{"formula": "melt-quenched amorphous InGaZnO4 (quench rate 270 K/ps)", "case": "H atom (neighbours Zn at 1.66 Å (which has 3 O), Zn at 1.69 Å (3 O); nearest O at 2.78 and 2.81 Å) at an O vacancy holding one H (charge 0; as H on metal; the missing O was bonded to 1 In and 3 Zn; nearest metals Zn at 1.9 Å, Zn at 2.1 Å, Zn at 2.3 Å, In at 2.5 Å and Ga at 3.7 Å)", "xc": "r2SCAN", "remark": "a learned potential made the glass; the structure isn't a minimum in HSE06; this form is never the stable one in HSE06", "net s spin on the atom (in its PAW sphere) [electrons]": 0.007}